Be₂SiO₄ in Pc, no. 7 | r2SCAN meta-GGA | mean linear thermal expansion at 300 K in the full quasi-harmonic approximation by r2SCAN: 4.0 10⁻⁶/K | share of the positive part of the expansion at 300 K that modes with a negative Grüneisen parameter cancel, by r2SCAN: 0.00 %; vs measured: Be2SiO4 (phenacite, R-3): linear thermal expansion coefficient 6.39 10⁻⁶/K
TeO₂ (1 0 0) surface in P2₁2₁2₁, no. 19 | r²SCAN+D4 | surface energy: 0.51 J/m²
GaAl3Sb4 in P-43m | HSE06 hybrid DFT | calculated least direct gap: 1.34 eV
TlSr₂LaHf₂Zr₂O₁₂ in P1, no. 1 | r2SCAN meta-GGA | magnetic moment: 0.00 μB per atom